[r²SCAN+rVV10] K2AgYbCl6 (space group R-3m, no. 166): band centre from the valence band top (filled shells, Yb 4f) = -1.63 eV, electrons per atom (filled shells, Cl 3p) = 5.6, band centre from the valence band top (filled shells, Cl 3p) = -2.44 eV
[r²SCAN+rVV10] CsLaGeSe4 (space group P21, no. 4): band centre from the valence band top (filled shells, Ge 4s) = -9.31 eV, electrons per atom (filled shells, Ge 4p) = 2.3, electrons per atom (filled shells, Se 4p) = 4.6, band centre from the valence band top (filled shells, Se 4p) = -1.71 eV
[r²SCAN+rVV10] Cs2RbScBr6 (space group Pmmn, no. 59): band centre from the valence band top (filled shells, Br 4p) = -1.10 eV
[r²SCAN] Li2CdGeS4 (space group Pmn21): band centre from the valence band top (filled shells, S 3p) = -1.63 eV
[r²SCAN+rVV10] K3Bi2InS6 (space group C2/m, no. 12): band centre from the valence band top (filled shells, In 5s) = -5.67 eV, electrons per atom (filled shells, In 5p) = 1.6, electrons per atom (filled shells, S 3p) = 4.9, band centre from the valence band top (filled shells, S 3p) = -1.80 eV
[r²SCAN+rVV10] TlBaVSe4 (space group P21/m, no. 11): band centre from the valence band top (filled shells, V 3d) = -2.18 eV, electrons per atom (filled shells, Se 4p) = 4.7, band centre from the valence band top (filled shells, Se 4p) = -1.90 eV
[r²SCAN+rVV10] K2LiLuAs2 (space group Ibam, no. 72): band centre from the valence band top (filled shells, As 4s) = -9.45 eV, electrons per atom (filled shells, As 4p) = 4.4, band centre from the valence band top (filled shells, As 4p) = -1.31 eV
[r²SCAN] Sr2CuNpS5 (space group Cmc21): band centre from the valence band top (filled shells, S 3p) = -2.48 eV
[r²SCAN+rVV10] Rb2PbSeS2 (space group P-1, no. 2): band centre from the valence band top (filled shells, Se 4p) = -0.72 eV, electrons per atom (filled shells, S 3p) = 4.8, band centre from the valence band top (filled shells, S 3p) = -1.26 eV
[r²SCAN+rVV10] Rb2Li2ThSe4 (space group C2/m, no. 12): band centre from the valence band top (filled shells, Se 4p) = -1.12 eV
[r²SCAN+rVV10] Li2CdSnSe4 (space group Pna21, no. 33): band centre from the valence band top (filled shells, Se 4p) = -1.58 eV
[r²SCAN+rVV10] CsLiGeP2 (space group C2/m, no. 12): band centre from the valence band top (filled shells, P 3p) = -2.47 eV
[r²SCAN+rVV10] RbYMgTe3 (space group P21/m): band centre from the valence band top (filled shells, Te 5p) = -1.63 eV
[r²SCAN+rVV10] TlCdScTe3 (space group P21/m, no. 11): band centre from the valence band top (filled shells, Sc 3d) = -2.21 eV, electrons per atom (filled shells, Te 5s) = 1.8, band centre from the valence band top (filled shells, Te 5s) = -10.99 eV, electrons per atom (filled shells, Te 5p) = 4.7, band centre from the valence band top (filled shells, Te 5p) = -2.33 eV
[r²SCAN+rVV10] Pa2IBr8 (space group C2/m, no. 12): band centre from the valence band top (filled shells, Br 4p) = -3.08 eV
[r²SCAN+rVV10] CsKSnTeSe2 (space group P-1, no. 2): band centre from the valence band top (filled shells, Se 4p) = -1.12 eV
[r²SCAN+rVV10] Cs2U2S5 (space group Cmce, no. 64): band centre from the valence band top (filled shells, S 3p) = -2.60 eV
[r²SCAN+rVV10] KCaInTe3 (space group Cmcm, no. 63): band centre from the valence band top (filled shells, Te 5s) = -10.26 eV, electrons per atom (filled shells, Te 5p) = 4.8, band centre from the valence band top (filled shells, Te 5p) = -1.62 eV
[r²SCAN] spinel Lu2FeS4: band centre from the valence band top (filled shells, S 3p) = -3.31 eV
[r²SCAN+rVV10] C4H6NiS6 (space group P21/c, no. 14): band centre from the valence band top (filled shells, S 3p) = -4.20 eV
[r²SCAN+rVV10] CsLiAc2Se4 (space group Cmcm): band centre from the valence band top (filled shells, Se 4p) = -1.12 eV
[r²SCAN] Lu3Mg2CrS8 (space group R-3m, no. 166): band centre from the valence band top (filled shells, S 3p) = -2.03 eV
[r²SCAN+rVV10] CsHgScCl6 (space group P312, no. 149): band centre from the valence band top (filled shells, Cl 3p) = -1.51 eV
[r²SCAN+rVV10] Cs2TlInI4 (space group P2/m, no. 10): band centre from the valence band top (filled shells, In 5s) = -2.50 eV, electrons per atom (filled shells, In 5p) = 0.9, electrons per atom (filled shells, I 5p) = 5.5, band centre from the valence band top (filled shells, I 5p) = -1.57 eV
[r²SCAN+rVV10] Ba2As2Se5 (space group Ima2, no. 46): band centre from the valence band top (filled shells, Se 4p) = -1.96 eV
[r²SCAN+rVV10] CsCeHg2Br8 (space group P-1, no. 2): band centre from the valence band top (filled shells, Hg 5d) = -7.38 eV, electrons per atom (filled shells, Br 4p) = 5.5, band centre from the valence band top (filled shells, Br 4p) = -3.08 eV
[r²SCAN] NiGa2S4 (space group C2, no. 5): band centre from the valence band top (filled shells, S 3p) = -3.10 eV
[r²SCAN+rVV10] Cs2InSb (space group Amm2, no. 38): band centre from the valence band top (filled shells, Sb 5s) = -8.33 eV, electrons per atom (filled shells, Sb 5p) = 4.0, band centre from the valence band top (filled shells, Sb 5p) = -1.35 eV
[r²SCAN+U+rVV10] CsTl2Mn3Cl9 (space group R-3m, no. 166): band centre from the valence band top (filled shells, Mn 3d) = -2.79 eV, electrons per atom (filled shells, Cl 3p) = 5.6, band centre from the valence band top (filled shells, Cl 3p) = -2.33 eV
[r²SCAN+rVV10] CeH2Cl6 (space group C2/c, no. 15): band centre from the valence band top (filled shells, Cl 3p) = -1.23 eV
[r²SCAN+rVV10] Ca2Ag2US6 (space group C2/m, no. 12): band centre from the valence band top (filled shells, S 3p) = -2.47 eV
[r²SCAN+U] CsLiUI6 (space group P-31c, no. 163): band centre from the valence band top (filled shells, I 5p) = -1.15 eV